Calculated properties

CuNbO₃ (copper niobium oxide) (No. 148) by HSE03 => theoretical band gap 2.21 eV [experiment: CuNbO3 (C2/m): band gap = 2.0 eV (approximate value)]
O₆Si₂Ti (No. 5), in the Si₂GeO₆ lattice by LDA => theoretical band gap 4.42 eV
PtSTe (No. 156), 0.5 GPa by PBE+D3(BJ) => theoretical band gap 0.00 eV
ordered ZnS₀.₆₂₅Se₀.₃₇₅ (No. 156) by PBE+D3(BJ) => theoretical band gap 1.45 eV
TaWN2 (P3m1), -1% uniaxial strain along [0001] by PBE => theoretical band gap 0.00 eV
CsRbSnF₆ (cesium rubidium tin fluoride) (No. 156) by HSE06 => theoretical band gap 7.85 eV
RuCoNiSi₆ (ruthenium cobalt nickel silicide) (No. 107), 6 GPa by rVV10 => theoretical band gap 0.00 eV
ordered Mg₀.₅Zn₀.₅O (No. 156), (0001) in-plane biaxial strain of +1.5% by GW (G0W0@PBE) => theoretical band gap 3.36 eV [experiment: Mg0.5Zn0.5O (alloy): band gap = 4.5 eV (film)]
SnPtS₄ (tin platinum sulfide) (No. 12), (100) in-plane biaxial strain of +2% by PBE0@PBE => theoretical band gap 1.53 eV
ScNi5 (P6/mmm), -1.6% uniaxial strain along [0001] by PBE => theoretical band gap 0.00 eV
willemite-II Si3N4 (I-43d), at 4 GPa by PBE0@PBE => theoretical band gap 6.27 eV [experiment: Si3N4 (amorphous) at ambient pressure: band gap = 5.0 eV (stoichiometric)]
HfPtVTe₆ (hafnium platinum vanadium telluride) (No. 156) by PBE+D3(BJ) => theoretical band gap 0.00 eV
La₂PtO₄ (lanthanum platinum oxide) (No. 139) by PBEsol => theoretical band gap 0.00 eV
GaSbSe₂Te, two-dimensional structure, in-plane ε_xx = ε_yy = +1.5% by HSE06@PBE => theoretical band gap 0.52 eV
BiGeSb₃Se₇ (No. 156) by PBE (remark: doubtful: so small a gap may close between the k-points) => theoretical band gap 0.02 eV
GaInAl₂N₄ (gallium indium aluminum nitride) (No. 123) by PBEsol => theoretical band gap 1.09 eV
Al₃As₂Sb (No. 156) by LDA => theoretical band gap 0.55 eV
ordered Hf₀.₂Zr₀.₈O₂ (No. 87) by LDA => theoretical band gap 3.24 eV
In2GaN3 (P3m1) by PW91 (remark: doubtful: so small a gap may close between the k-points) => theoretical band gap 0.02 eV
ScZn2SbO6 (Fm-3m) by PBE => theoretical band gap 0.00 eV
ordered Hg₀.₂₅Zn₀.₇₅S (No. 6), 3 GPa by PBE0@PBE => theoretical band gap 3.10 eV
Pd₃ZnO₄ (palladium zinc oxide) (No. 223) by PBE => theoretical band gap 0.00 eV
GeO (Cmc21), at 4 GPa by HSE06 => theoretical band gap 2.36 eV
ordered InP₀.₅Sb₀.₅ (No. 115) by r2SCAN (remark: doubtful: so small a gap may close between the k-points) => theoretical band gap 0.07 eV